Computed values

We ran r2SCAN meta-GGA on an O atom (bonded to 2 In and 1 Ga; 2.78 Å from the defect) at an O vacancy holding one H (charge -1; as H on metal; the missing O was bonded to 2 Ga and 1 Zn; nearest metals Zn at 1.7 Å, Ga at 1.7 Å, Ga at 2.9 Å, Ga at 3.5 Å and In at 3.8 Å) in reduced-density amorphous InGaZnO4 (ρ = 4.75 g cm⁻³) (remark: such values missed their lab check; a learned potential made the glass; metals trap two of the electrons, and in HSE06 such forms are almost never as stable as charge +1) and found that its electric quadrupole coupling constant C_Q of the O-17 nucleus is 4.73 MHz and its η (EFG) is 0.50.